Compound & Case & Method & Remark & net per-cycle Al growth at 100 °C [atoms/nm²] & net per-cycle Cu growth at 100 °C [atoms/nm²] \\
\hline
thermal ALD of CuAl on Al/Cu-terminated η2-CuAl(001) (axes b < c < a) from Cu(hfac)(cod), then AlH(CH3)2 & doses: 10 Pa for 2 s then 100 Pa for 10 s, with 5 s purges, cod: 1,5-cyclooctadiene, hfac: hexafluoroacetylacetonate & a mean-field microkinetic model on optB88-vdW//rev-vdW-DF2 (worse than guessing on published processes) & this model missed its lab check; the precursor already loosens a ligand as it lands; the model has no sink for the precursor's carbon, so any that stays limits growth; some by-products' volatility is assumed; saturation is unsure, as dense layers rebuild the surface; no growth of CuAl, with solid Al2O3 favoured; that may be false, as this functional puts deposition too far uphill; the co-reactant alone keeps depositing its own metal & 0.00 & 0.00 \\